[PBEsol+D3] beta-acetonitrile (C₂H₃N): hole mass (harmonic mean over directions) = 2.119 m_e
[HSE] BaAuGa₂ (space group Cmcm): formation energy = -0.5 eV/atom
[HSE06+D3(BJ)] C12H12Br2Cl2AuN2 (space group P-1), -1.2% uniaxial strain along [100]: density of states within about 0.4 eV of the Fermi level = 0.091 states/eV per atom
[HSE06+D3] CHF₃ (space group P6₃), at 8 GPa (remark: doubtful): hole mass (harmonic mean over directions) = 6.268 m_e
[PET-OMAD-S (machine-learned potential)] ordered Ba₂Al₀.₅In₀.₅SnBi (space group Pm): lowest optical phonon at the zone centre (negative if imaginary) = 35.71 cm⁻¹
[LDA] ordered Hf₀.₇₅Zr₀.₂₅O₂ (space group I4̄2m) (remark: doubtful): hole mass (harmonic mean over directions) = 1.594 m_e
[PET-OMat-S (machine-learned potential)] Ni4CuAl3 (space group P4/mmm) (remark: without LO-TO splitting): highest zone-center phonon frequency = 370 cm-1
[GGA-PBEsol] LaPdSb₂ (space group P4/nmm), on the lattice of UPdSb2: density of states within about 0.4 eV of the Fermi level = 0.604 states/eV per atom
[HSE03] LaGdH₂I₄ (space group C2/m): net magnetic moment = 0.9 μB/atom
[MACE-MPA-0 (machine-learned potential)] Mn₃Fe₄Co (space group P2/m): formation energy = 0.1 eV/atom
[GGA-PBEsol] Rh₂ZnAuBi₈ (space group I4/mmm): elastic constant C33 = 118.4 GPa, elastic constant C44 = 14.62 GPa, Poisson's ratio (Hill average) = 0.373, longitudinal speed of sound in a polycrystal = 3.102 km/s, transverse speed of sound in a polycrystal = 1.394 km/s, elastic Debye temperature = 158.0 K
[MACE-MPA-0 (machine-learned potential)] ZrAgGe (space group P4/nmm): shear modulus (Hill average) = 57.02 GPa, Young's modulus (Hill average) = 148.1 GPa, elastic constant C11 = 185.6 GPa, elastic constant C12 = 106.8 GPa, elastic constant C13 = 81.96 GPa, elastic constant C33 = 191.7 GPa